At the HSEsol level, the (100) face of SrPdAuSn₂ [P4/nmm, tetragonal] (film thickness 4.7 Å) (remark: doubtful: it includes the strain energy of another functional's geometry) shows a surface energy of 0.84 J/m².
According to DFT-r2SCAN, the (101̄0) face of Mg₃Ru₂PtSn₃ [P6̄2m, hexagonal] (film thickness 12.9 Å) has a surface energy of 1.15 J/m².